DFT results

* Si-substituted Pca2₁ HfO<sub>2</sub>, 6.25% of cation sites, (111) film at +1% biaxial strain, one quasi-random Hf30Si2O64 cell, single domain, axis 1 the long one and 3 along the polarization as counted from fluorite: DFT-PBEsol (remark: not checked against measurements) piezoelectric constant e33 -2.15 C/m², piezoelectric constant e31 -2.97 C/m², piezoelectric constant e32 -1.69 C/m², piezoelectric constant e15 -0.73 C/m², piezoelectric constant e24 0.92 C/m²
* (Mg, Si)-codoped w-AlN with Mg on 16.7% and Si on 16.7% of cation sites, (0001) film at 0% biaxial strain, one quasi-random Al32Mg8Si8N48 cell, single domain: r2SCAN+rVV10 (remark: not checked against measurements) piezoelectric constant e33 1.45 C/m², piezoelectric constant e31 -0.58 C/m², piezoelectric constant e15 -0.31 C/m², piezoelectric constant e31,f of a clamped film -1.02 C/m²